First-principles data

Q: What does HSE06-D3(BJ)//r2SCAN+rVV10 give for the reaction OH* + MeSO3H → O3SMe* + H2O (surface group's replacement) on hydroxylated monoclinic HfO2(-111), with 2.3 terminal OH and 2.3 bridging OH per nm² (1.31 nm² cell) (remark: not checked against measurements)?
A: The net reaction energy including product desorption, from separated reactants to separated products is -1.42 eV, the reaction energy ΔE, separated reactants → separated products, at the most favorable site found is -1.83 eV, the E(adsorbed products) − E(separated reactants), before desorption is -2.65 eV and the E_des of the gaseous product is 1.22 eV.

Q: What does r2SCAN+rVV10//rev-vdW-DF2 give for the reaction Ir(cod)(Cp)* + O* → Ir(cyclo[CCHCHCHCH])(cod)* + OH* on Ir(111) (cod: 1,5-cyclooctadiene) (remark: this method puts whole depositions too far uphill)?
A: The ΔE_rxn (species adsorbed separately) is -2.85 eV.

Task: estimate the r2SCAN+rVV10 result for the ligand transfer F* + GeCl4 → Cl* + GeFCl3, which hands Cl to a top Ga atom (originally bonded to 3 F and 2 O) on fluorinated beta-Ga₂O₃(010), 11.6 F/nm² (1.37 nm² cell) (remark: not checked against measurements; the ligand ends on another atom; the surface is metastable, as it has a lower form).
Answer: reaction energy ΔE = E(separated products) − E(separated reactants) -0.25 eV and desorption energy (E_des) of the gas-phase product 0.35 eV

Task: estimate the RPBE//rev-vdW-DF2 result for the elementary step Rh(CH₂CHCH₂)* + * → Rh* + CH₂CHCH₂* on Rh(111) (remark: this method puts whole depositions too far uphill).
Answer: ΔE_rxn (species adsorbed separately) 0.56 eV

Q: What does r2SCAN+rVV10 give for the reaction MoCl5 → MoCl4* + Cl* at a full inhibitor layer of trimethoxy(propyl)silane (bound by Si(nPr)(OMe)3 → SiC5H13O2* + CH3O*; 1.3 per nm²) on bare C54-TiSi2(001) (1.57 nm² cell) (remark: not checked against measurements; other bonds change too; the inhibitors move aside, over an unknown barrier; the slab has a lower form)?
A: The reaction energy before product desorption, relative to the separated reactants is -5.58 eV.

Task: estimate the r2SCAN+rVV10//rev-vdW-DF2 result for the dissociation step *CCCHCO → *CHCC + *CO on the (10-11) facet of Ru (remark: not checked against measurements).
Answer: ΔE_rxn (species adsorbed separately) -0.79 eV

Task: estimate the HSE06-D3(BJ)//r2SCAN+rVV10 with a ωB97M-V cluster correction result for the reaction O-WCl4* + AlHMe2 → O-WHCl3* + AlMe2Cl (ligand swap with a co-reactant; following O-H* + WCl5 → O-WCl4* + HCl; the grafted W is bonded to one O and one OH of the surface) on SiO₂(101) surface (α-cristobalite) bearing 4.9 OH/nm² as single silanols (1.63 nm² cell) (remark: not checked against measurements).
Answer: net reaction energy including product desorption, from separated reactants to separated products -0.84 eV, E(adsorbed products) − E(separated reactants), before desorption -1.98 eV and E_des of the gaseous product 1.14 eV

Q: What does rev-vdW-DF2 give for the reaction MoOI* → MoI* + O* on Mo(110) (remark: this method puts whole depositions too far uphill)?
A: The ΔE_rxn (species adsorbed separately) is -0.11 eV.

Q: What does RPBE//rev-vdW-DF2 give for the surface reaction NH₂_ads → NH_ads + H_ads on RhAl(110), Al/Rh termination (remark: not checked against measurements)?
A: The ΔE_rxn (species adsorbed separately) is -0.10 eV.

Task: estimate the RPBE//rev-vdW-DF2 result for the H₂O* + Cl* → HCl* + OH* step on the (110) surface of W (remark: not checked against measurements).
Answer: ΔE_rxn (species adsorbed separately) 1.10 eV

Q: What does rev-vdW-DF2 give for the surface reaction Ti(NH₂)F_ads → Ti(NH)F_ads + H_ads on TiN(100), N/Ti termination (remark: this method puts whole depositions too far uphill)?
A: The ΔE_rxn (species adsorbed separately) is 0.72 eV.

Task: estimate the optB88-vdW//rev-vdW-DF2 result for *SiCl₃F → *SiCl₂F + *Cl on t-MoSi₂(112) (tetragonal phase, Si-terminated) (remark: not checked against measurements).
Answer: ΔE_rxn (species adsorbed separately) -1.34 eV

Q: What does optB88-vdW//rev-vdW-DF2 give for H atom transfer from adsorbed CH₃CH(CH₃)N to the Si-terminated NiSi₂(111) surface, leaving CH₃C(CH₃)N* (remark: not checked against measurements)?
A: The ΔE_rxn (species adsorbed separately) is -0.27 eV.

Task: estimate the optB88-vdW//rev-vdW-DF2 result for the reaction Ti(N(CH3)2)2* → Ti(N(CH3)2)* + N(CH3)2* on Al-terminated γ-TiAl(110) (remark: this method puts whole depositions too far uphill).
Answer: ΔE_rxn (species adsorbed separately) 0.72 eV

Q: What does RPBE//rev-vdW-DF2 give for *SiH₂I → *SiHI + *H on t-WSi₂(112) (tetragonal phase, Si-terminated) (remark: not checked against measurements)?
A: The ΔE_rxn (species adsorbed separately) is -0.33 eV.

Task: estimate the rev-vdW-DF2//r2SCAN+rVV10 result for the etch step (*Si)GeCl3 + *Si-Cl → *Si-*Si + GeCl4(g), where the two that stay were already bonded before the step (GeCl4 leaving, with a neighbour's Cl; once the site has reacted with 2 Cl2) on Si₀.₅Ge₀.₅(100)-(2×1) surface, each dimer atom capped by one Cl (at a site where one Ge atom starts bonded to Cl at 2.17, Cl at 2.17, Cl at 2.17, Si at 2.52 Å, 1.22 nm² cell) (remark: not checked against measurements; includes the strain of a crowded layer; one random arrangement of the alloy).
Answer: reaction energy to separated products at the most favorable site found 0.03 eV and ΔE_r for forming the adsorbed products, before they desorb -0.13 eV

Q: What does RPBE//r2SCAN+rVV10 give for the reaction H* + H* → H2(g) (recombinative desorption) at neighbouring atoms of two dimers in one row (Si-H and Si-H) on hydrogen-terminated Si(001)-2×1 surface with one gallium atom just beneath the reaction site (2.36 nm² cell) (remark: not checked against measurements)?
A: The ΔE to the non-interacting products (reaction energy) is 1.35 eV, the reaction energy, final state = products on the surface before desorption is 1.38 eV and the E_des of the gaseous product is -0.02 eV.

Task: estimate the r2SCAN+rVV10 result for the reaction [C6H6N]* + WF6 → F* + [C6H6N]WF5 at a full inhibitor layer of aniline (bound by aniline + OH* → C6H6N* + H2O; 4.5 per nm²), less one molecule per cell, on amorphous Al₂O₃ with 7.2 OH/nm² (1.11 nm² cell) (remark: not checked against measurements; one patch of a glass that a learned potential made; the slab has a lower form).
Answer: net reaction energy with reactants and products at infinite separation -0.11 eV

Q: What does r2SCAN+rVV10//rev-vdW-DF2 give for SiH₂CH₂CHCH₂* dissociation into CH₂CHCH₂* and SiH₂* on the Co/Si-terminated CoSi(100) surface (remark: not checked against measurements; the slab's lower magnetic state isn't used)?
A: The ΔE_rxn (species adsorbed separately) is 0.27 eV.

Task: estimate the r2SCAN+rVV10//rev-vdW-DF2 result for the reaction Ta((CH3)3CN)(N(CH3)2)2* → Ta(N(CH3)2)2* + (CH3)3CN* on Al-terminated Al3Ta(110) (remark: this method puts whole depositions too far uphill).
Answer: ΔE_rxn (species adsorbed separately) 0.44 eV

Q: What does RPBE//rev-vdW-DF2 give for the reaction SiH2SiH2* → 2 SiH2* on Si-terminated CoSi2(111) (remark: not checked against measurements; a bond is so stretched that an adsorbate may be little more than its pieces)?
A: The ΔE_rxn (species adsorbed separately) is -0.07 eV.

Q: What does RPBE//rev-vdW-DF2 give for the surface reaction SiF₄* → SiF₃* + F* on the Ni-terminated δ-Ni₂Si(100) surface (axes b < a < c) (remark: not checked against measurements)?
A: The ΔE_rxn (species adsorbed separately) is 0.05 eV.

Task: estimate the RPBE//r2SCAN+rVV10 result for the etch step *Co + *I → CoI(g) (the Co is an adatom, and takes I from the terrace) on Co(0001) whose terrace holds 1.2 I atoms per nm² (0.84 nm² cell) (remark: not checked against measurements; the open-shell product is less sure).
Answer: ΔE_r for forming the separated products 3.02 eV and desorption energy (E_des) of the gas-phase product 2.95 eV

Task: estimate the optB88-vdW//rev-vdW-DF2 result for the bond scission of adsorbed CH₃C(O)O that gives CH₂C(O)O* and H* on copper (111) (remark: not checked against measurements).
Answer: ΔE_rxn (species adsorbed separately) 1.26 eV